| Compound | Symmetry | System | Method | Remark | Result |
|---|---|---|---|---|---|
| Ga8As7P | F-43m | self-trapped hole | r2SCAN meta-GGA | no self-trapped carrier was found | self-trapping energy E_ST 0.00 eV |
| Ba2O8Si2Ti | P4bm, #100 | small electron polaron | r2SCAN meta-GGA | - | self-trapping energy E_ST 1.14 eV; energy level below the conduction band minimum 2.37 eV; lattice distortion energy 1.23 eV; hopping barrier 0.48 eV |
| HgRh2Se4 | Fd-3m, #227 | self-trapped hole (STH) | r2SCAN meta-GGA | no self-trapped carrier was found | self-trapping energy E_ST 0.00 eV |
| chalcopyrite As2SiZn | - | small electron polaron | r2SCAN meta-GGA | no self-trapped carrier was found | self-trapping energy E_ST 0.00 eV |
| CdZnO2 | Pna21 | self-trapped hole | r2SCAN meta-GGA | no self-trapped carrier was found | self-trapping energy E_ST 0.00 eV |
| brookite TiO2 | Pbca | self-trapped electron | r2SCAN meta-GGA | no self-trapped carrier was found | self-trapping energy E_ST 0.00 eV |
| cubic double perovskite Ba2O6ScTa | - | small electron polaron | r2SCAN meta-GGA | no self-trapped carrier was found | self-trapping energy E_ST 0.00 eV |
| tetradymite-type Bi2SeTe2 | R-3m, #166 | small electron polaron | r2SCAN+rVV10 | no self-trapped carrier was found | self-trapping energy E_ST 0.00 eV |
| AlFeRhTi | F-43m, #216 | self-trapped hole (STH) | r2SCAN meta-GGA | no self-trapped carrier was found | self-trapping energy E_ST 0.00 eV |
| AsMgPSi | Cc, #9 | small electron polaron | r2SCAN meta-GGA | no self-trapped carrier was found | self-trapping energy E_ST 0.00 eV |
| Cl6Cs2ErNa | Fm-3m, #225 | small electron polaron | r2SCAN+rVV10 | - | self-trapping energy E_ST 0.45 eV; energy level below the conduction band minimum 1.18 eV; lattice distortion energy 0.73 eV |
| MgS4Zn3 | I-42m, #121 | self-trapped hole (STH) | r2SCAN meta-GGA | no self-trapped carrier was found | self-trapping energy E_ST 0.00 eV |
| Cu3KTe2 | C2/m, #12 | self-trapped hole (STH) | r2SCAN meta-GGA | no self-trapped carrier was found | self-trapping energy E_ST 0.00 eV |
| Ba3O6PtZn | R-3c, #167 | small electron polaron | r2SCAN meta-GGA | - | self-trapping energy E_ST 1.22 eV; energy level below the conduction band minimum 2.57 eV; lattice distortion energy 1.35 eV |
| BiSb3Te6 | Cm | self-trapped electron | r2SCAN+rVV10 | no self-trapped carrier was found | self-trapping energy E_ST 0.00 eV |
| AsInS3 | Pnma, #62 | self-trapped hole (STH) | r2SCAN+rVV10 | no self-trapped carrier was found | self-trapping energy E_ST 0.00 eV |
| As2GeO4 | P21/c, #14 | self-trapped hole (STH) | r2SCAN meta-GGA | - | self-trapping energy E_ST 0.59 eV; height of the level above the top of the valence band 1.74 eV; lattice distortion energy 1.15 eV; hopping barrier 0.22 eV |
| Li3SbO4 | P2/c | self-trapped hole | r2SCAN meta-GGA | - | self-trapping energy E_ST 0.93 eV; height of the level above the top of the valence band 2.36 eV; lattice distortion energy 1.43 eV; hopping barrier 0.14 eV |
| K3NaO6Th2 | C2/c, #15 | self-trapped hole (STH) | r2SCAN meta-GGA | - | self-trapping energy E_ST 0.57 eV; height of the level above the top of the valence band 1.42 eV; lattice distortion energy 0.85 eV |
| Mg3HgTe4 | P-43m | self-trapped electron | r2SCAN+rVV10 | no self-trapped carrier was found | self-trapping energy E_ST 0.00 eV |
| HfO8Ti3 | P-1, #2 | small electron polaron | r2SCAN meta-GGA | - | self-trapping energy E_ST 0.32 eV; energy level below the conduction band minimum 0.87 eV; lattice distortion energy 0.55 eV |
| Hg2ZnS3 | Cmc21 | self-trapped electron | r2SCAN meta-GGA | no self-trapped carrier was found | self-trapping energy E_ST 0.00 eV |
| MgSe2Zn | P3m1, #156 | self-trapped hole (STH) | r2SCAN+rVV10 | no self-trapped carrier was found | self-trapping energy E_ST 0.00 eV |
| AcScF6 | R-3 | self-trapped electron | r2SCAN meta-GGA | - | self-trapping energy E_ST 1.68 eV; energy level below the conduction band minimum 3.64 eV; lattice distortion energy 1.96 eV |
| N12OP6Zn4 | I-43m, #217 | self-trapped hole (STH) | r2SCAN meta-GGA | - | self-trapping energy E_ST 0.27 eV; height of the level above the top of the valence band 0.75 eV; lattice distortion energy 0.48 eV; hopping barrier 0.12 eV |
| B5IMg8N10 | Imma, #74 | self-trapped hole (STH) | r2SCAN meta-GGA | - | self-trapping energy E_ST 0.33 eV; height of the level above the top of the valence band 1.04 eV; lattice distortion energy 0.71 eV; hopping barrier 0.19 eV |
| Cd2OSe | I-42d | self-trapped electron | r2SCAN meta-GGA | no self-trapped carrier was found | self-trapping energy E_ST 0.00 eV |
| M-O4TaY | C2/c, #15 | small electron polaron | r2SCAN meta-GGA | - | self-trapping energy E_ST 0.62 eV; energy level below the conduction band minimum 1.61 eV; lattice distortion energy 0.99 eV; hopping barrier 0.17 eV |
| CoS3Sb | Pnma, #62 | self-trapped hole (STH) | r2SCAN meta-GGA | no self-trapped carrier was found | self-trapping energy E_ST 0.00 eV |
| MgGa2SiN4 | I-42m | self-trapped electron | r2SCAN meta-GGA | no self-trapped carrier was found | self-trapping energy E_ST 0.00 eV |
| Cu2MoO4 | Fddd, #70 | small electron polaron | r2SCAN meta-GGA | - | self-trapping energy E_ST 0.21 eV; energy level below the conduction band minimum 0.75 eV; lattice distortion energy 0.54 eV; hopping barrier 0.14 eV |
| AgCd2AlO4 | I-42m | self-trapped electron | r2SCAN meta-GGA | no self-trapped carrier was found | self-trapping energy E_ST 0.00 eV |